Computed values

DFT (r2SCAN) run on one excess Co atom in amorphous carbon hydrogenated to 36 at.% H, charge state 0, averaged over the lowest-energy site in each cell (remark: this method missed its lab check; the glass is a bond-switching model; charge or spin leaves the guest in some cells) finished: distance from Co to its nearest atom = 1.73 Å
DFT (r2SCAN) run on one Co interstitial in carbon-doped oxide (SiCOH) with one in four bridges being CH2, charge state +1, averaged over the lowest-energy site in each cell (remark: this method missed its lab check; the glass is a bond-switching model) finished: distance from Co to its nearest atom = 1.88 Å